Calculated properties

Compound  Space group  Theory  Result
LiAg3Pt2O6  C2/m  r²SCAN shifted to the HSE06 gap  static refractive index n(0) 2.64; high-frequency relative permittivity 6.98; real part of the complex refractive index at 589 nm 2.86; long-wavelength birefringence 0.070; birefringence Δn at 589 nm 0.070; threshold energy for direct absorption of 1 per micrometer 2.73 eV
Ag₂ZnF₈  P4/mcc, tetragonal  r²SCAN shifted to the HSE06 gap  static refractive index n(0) 1.84; high-frequency relative permittivity 3.37; real part of the complex refractive index at 589 nm 1.92; long-wavelength birefringence 0.189; birefringence Δn at 589 nm 0.220; Abbe coefficient 13
KMg(NH)(NH2)  Pnma  r²SCAN shifted to the HSE06 gap  static refractive index n(0) 1.67; high-frequency relative permittivity 2.80; real part of the complex refractive index at 589 nm 1.71; long-wavelength birefringence 0.024; birefringence Δn at 589 nm 0.033; Abbe coefficient 23
Rb₆SeBr₂Cl₂  C2/m, monoclinic  r²SCAN+rVV10 shifted to the HSE06 gap  static refractive index n(0) 1.62; high-frequency relative permittivity 2.62; real part of the complex refractive index at 589 nm 1.69; long-wavelength birefringence 0.025; birefringence Δn at 589 nm 0.060; threshold energy for direct absorption of 1 per micrometer 2.53 eV